- Sn2GeSiO8 in #82, neutral silicon-on-tin antisite defect (8-fold site), 24-atom cell: DFT-PBE mean outward relaxation of the nearest neighbours around the defect -0.063 Å, displacement d_max of the most displaced host atom 0.411 Å
- chalcopyrite SnBeAs2 in #122: PBEsol+D3(BJ) calculated smallest direct gap 0.882 eV
- In2SeS in #160, chlorine-on-selenium substitution, 1 in 7: MACE-MPA-0+D3(BJ) (machine-learned potential) ΔE_sub -0.74 eV
- (11-20)-oriented Cd5SSe2Te2 surface in #160, 4.5 Å film: DFT-PBE calculated electronic band gap 1.93 eV
- Al2AgTi in #123: DFT-PBE average DOS within approximately ±0.2 eV of the Fermi level 0.547 states/eV per atom, avg. Fermi velocity vF 4.024 10⁵ m/s
- Al2GaInO6 in #8: DFT-PBEsol calculated electronic band gap 2.46 eV
- chalcopyrite GaCuSe2, zinc-on-gallium substitution, 1 in 8: DFT (LDA) calculated largest energy gap near the Fermi level 0.247 eV, calculated E_gap (HOMO-LUMO) 0.000 eV; vs experiment: undoped GaCuSe2 (chalcopyrite, I-42d): band gap 1.68 eV (300 K)
- SnGe3Si2N8 in #6, carbon-on-nitrogen substitution (site 1 of 8), 6.25% C: DFT-r2SCAN net magnetic moment of the simulation cell (spin only) 1 Bohr magnetons, maximum local spin moment 0.403 Bohr magnetons
- In2Ga2AlP5 in R3m, (11-20) surface, 6.0 Å film: DFT (LDA) IP 5.44 eV
- (10-10)-oriented B6N3As2P surface in #157, 4.5 Å film: DFT-PBE surface energy σ -0.23 J/m2
- GaInP2 in #8: DFT-r2SCAN bulk elastic modulus 77 GPa
- VSi2, (0001) slab, about 8 Å thick, with W for the outermost V: DFT-PBEsol nearest-neighbor distance averaged over all atoms 2.469 Å, thickness excluding van der Waals radii 6.609 Å, first-neighbor distance from a substitutional site to the film's host atoms 2.433 Å
- Co in Fm-3m, (111) surface, 16.1 Å film: WC calculated electronic band gap 0.00 eV; vs experiment: bulk Co (A1, Fm-3m): band gap 0 eV (metallic, no gap)
- Co2Pd in P-3m1, (11-20) surface, 3.9 Å film: DFT-PBE surface energy σ 1.91 J/m2
- Mo3W4N7 in #187, niobium-on-molybdenum substitution (site 2 of 2), 11.1% Nb: DFT-r2SCAN lattice constant a 2.867 Å, unit cell dimension c 20.16 Å, avg. dopant–NN distance (6 neighbors) 2.216 Å, change in average atomic volume 0.303 %
- (100)-oriented MoW surface in #65, 6.3 Å film: rev-vdW-DF2 calculated electronic band gap 0.00 eV